First-principles data

Crystal & Symmetry & Case & Functional & Remark & net spin moment [Bohr magnetons per atom] \\
\hline
Sr₈Ir₄Co₃Pt & R3m, #160 & - & r2SCAN & - & 0.41 \\
BaSrTiMnSe6 & P3m1 & - & HSE06 & - & 0.30 \\
AgMnSe₂ & P3̄m1, #164 & - & r2SCAN & - & 1.00 \\
Ca₃CePd₄ & P4/mmm, #123 & - & SOGGA11 & - & 0.03 \\
CaCoTeO₅ (010) & C2/c, #15 & slab thickness = 9.2 Å & r2SCAN & - & 0.38 \\
CoCu₅Pd₃ & Imm2, #44 & - & r2SCAN & - & 0.29 \\
MnPtCuAl & - & (110) film, about 11 Å thick, with In for the outermost Al & r2SCAN & - & 1.05 \\
KH2NiPO5 & Pmn21 & - & PBEsol & - & 0.20 \\
BaSrUCoO6 & F-43m & - & PBEsol & doubtful & 0.30 \\
Ir₃Rh & - & slab cut parallel to the (111) plane, around 9 angstroms thick, outermost rhodium swapped out for iron & PBEsol & doubtful & 0.31 \\
Cs₂RbFeF₆ (110) & Fm3̄m, #225 & slab thickness = 13.0 Å & r2SCAN+rVV10 & - & 0.50 \\
fergusonite terbium tantalate & - & - & PBEsol & - & 1.00 \\